Computed values

Within HSE06 on r2SCAN geometries, orthorhombic Pmc2₁ MgZnO₂ with Hf at 2.6×10²¹ cm⁻³ on 12.5% of Zn sites (ordered-alloy model without spin-orbit coupling, periodic arrangement of neutral dopant atoms, undoped bulk r2SCAN cell dimensions) (remark: not checked against measurements; the host is distorted throughout the cell) is found to have a centroid of the Hf d resonance in the conduction band with respect to the VBM of 7.75 eV, a conduction-band Hf d-level bottom (VBM set to zero) of 7.05 eV, an upper edge of the hafnium d resonance in the conduction band with respect to the valence-band maximum of 8.77 eV, a Hf d-level occupancy (level in the CB) of 0.0 % and a Hf contribution to the Hf d-derived level in the conduction band of 52 %.